Simulation summary

compound, symmetry, case, method, remark, effective activation energy for Zr vacancy-mediated diffusion along the a axis at 300 °C (formation + migration) [eV], "apparent a-axis diffusion activation energy at 300 °C, Si antisite–vacancy complex mechanism, formation plus migration [eV]", "apparent a-axis diffusion activation energy at 300 °C, Zr antisite–vacancy complex mechanism, formation plus migration [eV]", effective activation energy for divacancy-mediated diffusion along the a axis at 300 °C (formation + migration) [eV], "Q_eff (E_f + Em) for diffusion via Zr interstitials, ∥ a, 300 °C [eV]"
ZrSi2, Cmcm, 0.2 at.% Si-rich, RPBE + dilute-defect thermodynamics, the same calculation in r2SCAN missed its lab check on diffusion in compounds; a lower path may exist, 4.79, 2.84, 8.09, 3.84, 7.48